First-principles data

With rev-vdW-DF2, we obtain for a bilayer of α-In2Se3-type Al2Se3 (fourfold side down) in AbBcA AcCbA stacking (sites lettered from the bottom, anions in capitals) (remark: not checked against measurements; rough, as the gap is nearly or fully closed) an electrostatic potential step Δφ across the slab (vacuum above minus below) of -3297.1 mV. Calculations on a bilayer of SnSSe (Se-Sn-S from the bottom) on HfSe2 midway between AbC AcB and AbC BaC stacking (sites lettered from the bottom, anions in capitals, strained to a common lattice) with rev-vdW-DF2 (remark: not checked against measurements) yield an electrostatic potential step Δφ across the slab (vacuum above minus below) of -333.6 mV. Calculations on a ZrSSe (Se-Zr-S from the bottom) on PtSe2 bilayer midway between AbC AbC and AbC BcA stacking (bottom-up stacking notation, uppercase anions, strained into a commensurate 1×1 cell) with HSE06-D3(BJ) on r2SCAN+rVV10 geometries (remark: not checked against measurements) yield an electrostatic potential step Δφ across the slab (vacuum above minus below) of 33.6 mV. With optB86b-vdW, we obtain for a bilayer of GaSe-type GaInSe2 (Se-In-Ga-Se from the bottom) on SnSe2 in AbC CaaC stacking (bottom-up stacking notation, uppercase anions, strained into a commensurate 1×1 cell) (remark: not checked against measurements) an electrostatic potential step Δφ across the slab (vacuum above minus below) of 240.3 mV. With HSE06-D3(BJ) on r2SCAN+rVV10 geometries, we obtain for a bilayer of GaSe-type Ga2SeTe (Se-Ga-Ga-Te from the bottom) midway between AbbA BaaB and AbbA CbbC stacking (sites lettered from the bottom, anions in capitals) (remark: not checked against measurements) an electrostatic potential step Δφ across the slab (vacuum above minus below) of 665.4 mV. Calculations on a bilayer of GaSe-type Ga2SSe (Se-Ga-Ga-S from the bottom) on PtSe2 midway between AbC AbbA and AbC BccB stacking (bottom-up stacking notation, uppercase anions, strained into a commensurate 1×1 cell) with HSE06-D3(BJ) on r2SCAN+rVV10 geometries (remark: not checked against measurements) yield an electrostatic potential step Δφ across the slab (vacuum above minus below) of -110.8 mV. With rev-vdW-DF2, we obtain for HfSSe(Se-Hf-S)/HfS2 in AbC BcA stacking, HfSSe on top and its atoms listed from the bottom (bottom-up stacking notation, uppercase anions, strained into a commensurate 1×1 cell) (remark: not checked against measurements) an electrostatic potential step Δφ across the slab (vacuum above minus below) of 26.2 mV, an interlayer shear frequency ω_S in the rigid-layer model of 9.9 cm⁻¹ and a rigid-layer breathing mode frequency of 29.4 cm⁻¹. Calculations on monolayer MgBr2 on monolayer SnSe2 (parallel, AbC AbC stacking) (bottom-up stacking notation, uppercase anions, strained into a commensurate 1×1 cell) with HSE06-D3(BJ) on r2SCAN+rVV10 geometries (remark: not checked against measurements) yield an electrostatic potential step Δφ across the slab (vacuum above minus below) of 103.3 mV. With optB86b-vdW, we obtain for a bilayer of GaSe-type Ga2SeTe (Te-Ga-Ga-Se from the bottom) on SnSe2 in AbC BccB stacking (bottom-up stacking notation, uppercase anions, strained into a commensurate 1×1 cell) (remark: not checked against measurements; rough, as the gap is nearly or fully closed) an electrostatic potential step Δφ across the slab (vacuum above minus below) of 137.6 mV, an interlayer shear frequency ω_S in the rigid-layer model of 14.4 cm⁻¹ and a rigid-layer breathing mode frequency of 25.6 cm⁻¹. With optB86b-vdW, we obtain for a bilayer of GaSe-type Ga2SSe (Se-Ga-Ga-S from the bottom) on SnS2 in AbC BccB stacking (bottom-up stacking notation, uppercase anions, strained into a commensurate 1×1 cell) (remark: not checked against measurements) an electrostatic potential step Δφ across the slab (vacuum above minus below) of -143.2 mV, an interlayer shear frequency ω_S in the rigid-layer model of 16.3 cm⁻¹ and a rigid-layer breathing mode frequency of 30.5 cm⁻¹. Calculations on SnSSe (Se-Sn-S from the top) on PtSe2 in the AbC AbC stacking (bottom-up stacking notation, uppercase anions, strained into a commensurate 1×1 cell) with rev-vdW-DF2 (remark: not checked against measurements) yield an electrostatic potential step Δφ across the slab (vacuum above minus below) of 271.0 mV, an interlayer shear frequency ω_S in the rigid-layer model of 22.7 cm⁻¹ and a rigid-layer breathing mode frequency of 26.0 cm⁻¹. With HSE06-D3(BJ) on r2SCAN+rVV10 geometries, we obtain for HfSSe (S-Hf-Se from the top) on SnS2 in the AbC AbC stacking (bottom-up stacking notation, uppercase anions, strained into a commensurate 1×1 cell) (remark: not checked against measurements) an electrostatic potential step Δφ across the slab (vacuum above minus below) of 53.8 mV.